Compound	Space group	System	Theory	G0W0 avg. electron mass m* [mₑ]
PdMgO3	R-3	-	G₀W₀@r2SCAN, with spin-orbit coupling where it matters, averaged at 300 K, over all directions	2.23
Ta3TlO8F2	Cmmm	start: r²SCAN, carriers: electrons	G₀W₀@r2SCAN, with spin-orbit coupling where it matters, averaged at 300 K	0.25
ScSbS3	P2_1/m	-	G₀W₀@r2SCAN, with spin-orbit coupling where it matters, averaged at 300 K, over all directions	0.73
In2Cd2MgAs2Se2S	Imm2	start: r²SCAN, carriers: electrons	G₀W₀@r2SCAN, with spin-orbit coupling where it matters, averaged at 300 K	0.11
KNbSe2	P-6m2	-	G₀W₀@r2SCAN, with spin-orbit coupling where it matters, averaged at 300 K, over all directions	0.65